Calculated properties

Ca2Pt3InGa4 in C222 by r2SCAN+SOC => DOS within ~0.4 eV of EF 0.425 states/eV per atom
K₃Cl₂I (112̄0) in P3̄m1, t_film = 4.6 Å by N12-SX => electron affinity χ 1.31 eV
V₃N₂ in R3̄c, Vac_N⁰, supercell of 40 atoms, under vanadium-rich conditions by PBEsol => ΔEf -0.25 eV
FeMnCo₂Ni₈ in P3̄1m by r2SCAN+rVV10 => E_form -0.04 eV atom⁻¹